Simulation summary

According to HSE06 + spin-orbit coupling, electrons in NASICON NaTi2P3O12 (remark: The electrons are so heavy that they may hop rather than move in bands, which the calculation assumes) has a thermoelectric power (TEP) at room temperature with doping of 1e+18 per cubic centimetre of -737 μV K⁻¹, a thermoelectric power (TEP) at room temperature with doping of 1e+19 per cubic centimetre of -538 μV K⁻¹, a thermoelectric power (TEP) at room temperature with doping of 1e+20 per cubic centimetre of -340 μV K⁻¹ and a thermoelectric power (TEP) at room temperature with doping of 1e+21 per cubic centimetre of -145 μV K⁻¹. According to HSE06 + spin-orbit coupling, holes in CuAgSr2Se2F2 [No. 115] has a thermoelectric power (TEP) at room temperature with doping of 1e+18 per cubic centimetre of 539 μV K⁻¹, a thermoelectric power (TEP) at room temperature with doping of 1e+19 per cubic centimetre of 343 μV K⁻¹, a thermoelectric power (TEP) at room temperature with doping of 1e+20 per cubic centimetre of 162 μV K⁻¹ and a thermoelectric power (TEP) at room temperature with doping of 1e+21 per cubic centimetre of 63 μV K⁻¹. At the r2SCAN + spin-orbit coupling level, holes in InAsSe3 [C2/m] (remark: The undoped crystal's own electrons and holes change the coefficient by 10 μV/K or more up to 10¹⁹ per cm³ at 600 K and up to 10²⁰ at 900 K, and the second set's often at heavier doping and lower temperature too. Those values, of which some even have their sign reversed, hang on the gap, and on giving electrons and holes the same relaxation time. r2SCAN usually makes a gap too narrow. HSE06 gives these bands a gap of 0.87 eV) shows a thermoelectric power (TEP) at room temperature with doping of 1e+18 per cubic centimetre of 608 μV K⁻¹, a thermoelectric power (TEP) at room temperature with doping of 1e+19 per cubic centimetre of 410 μV K⁻¹, a thermoelectric power (TEP) at room temperature with doping of 1e+20 per cubic centimetre of 208 μV K⁻¹ and a thermoelectric power (TEP) at room temperature with doping of 1e+21 per cubic centimetre of 36 μV K⁻¹. According to HSE06 + spin-orbit coupling, electrons in Ca2HfZrN4 [P2/m] has a thermoelectric power (TEP) at room temperature with doping of 1e+18 per cubic centimetre of -468 μV K⁻¹, a thermoelectric power (TEP) at room temperature with doping of 1e+19 per cubic centimetre of -274 μV K⁻¹, a thermoelectric power (TEP) at room temperature with doping of 1e+20 per cubic centimetre of -109 μV K⁻¹ and a thermoelectric power (TEP) at room temperature with doping of 1e+21 per cubic centimetre of -27 μV K⁻¹.